First-principles data

Compound & Case & Theory & Remark & Result \\
\hline
rebonded SB-stepped Si(001)-2×1 surface (otherwise bare) & reaction H* + H* → H2(g) (recombinative desorption) at two neighbouring rebonded atoms at a step's foot (Si-H and Si-H), 4.73 nm² cell & HSE06-D3(BJ)//r2SCAN+rVV10 & r2SCAN+rVV10 missed its lab check on barriers; a structure isn't fully relaxed; its electronic state is in doubt; no saddle was found; other bonds change too; the steps were kept buckled, though a level form with spins is lower in some methods & forward reaction barrier, E$_a$,fwd 2.28 eV \\
hydroxylated α-quartz SiO$_2$(0001) (9.7 geminal silanols/nm²) & etch step (*O)2SiF2 + CF2(g) → (*O)SiF2-CF2-*O (CF2 inserting into the Si-O back bond), 1.44 nm² cell & HSE06-D3(BJ)//r2SCAN+rVV10 with a ωB97M-V cluster correction & r2SCAN+rVV10 missed its lab check on barriers; a higher saddle may lie on the way & reaction barrier measured from the adsorbed initial state 1.47 eV; transition-state energy relative to the separated reactants 1.03 eV; reverse barrier height 1.09 eV \\
a-Si$_3$N$_4$ with 4.3 NH$_2$/nm² and 4.3 NH/nm² & reaction N-H* + HfCpCl3 → N-Hf(C5H5)Cl2* + HCl (HfCpCl3 = trichloro(cyclopentadienyl)hafnium), 1.16 nm² cell & r2SCAN+rVV10 & this method missed its lab check on barriers; its edge-sharing tetrahedra may be unusually reactive; one patch of a glass that a learned potential made; the slab has a lower form & energy barrier with respect to the adsorbed state 0.83 eV; transition-state energy relative to the separated reactants -0.65 eV; largest barrier from any local minimum along the path 0.97 eV \\
Si(001)-(2×1):H & reaction Si2Cl6(g) + H* → SiCl3* + SiHCl3(g) (exchange with a surface group; the two bonds swap partners) at a surface Ge atom next to Si, 2.36 nm² cell & HSE06-D3(BJ)//r2SCAN+rVV10 with a ωB97M-V cluster correction & not checked against measurements; a lower path may exist & ΔE‡ relative to the adsorbed reactants 2.77 eV; transition-state energy relative to the separated reactants 2.12 eV; reverse activation barrier E$_a$,r with respect to the adsorbed products 3.34 eV; overall activation energy (maximum energy increase from any state to any later state, including desorption) 2.77 eV \\
otherwise clean Ge(001)-2×1, strained by +1.5% in its plane & reaction Cl* + H* → HCl(g) (recombinative desorption) at neighbouring atoms of two dimers in one row (Ge-Cl and Ge-H), 2.64 nm² cell & rev-vdW-DF2//r2SCAN+rVV10 & r2SCAN+rVV10 missed its lab check on barriers & forward reaction barrier, E$_a$,fwd 1.20 eV; E$_b$,rev referenced to the adsorbed products 0.04 eV; overall activation energy, largest rise from any state to a later one, with desorption included 1.48 eV \\
a-HfO$_2$ with a surface OH coverage of 6.7 per nm² & reaction OH* + imidazole → N2C3H3* + H2O, 1.19 nm² cell & r2SCAN+rVV10 & this method missed its lab check on barriers; one patch of a glass that a learned potential made & energy barrier with respect to the adsorbed state 0.63 eV; transition-state energy relative to the separated reactants -0.89 eV \\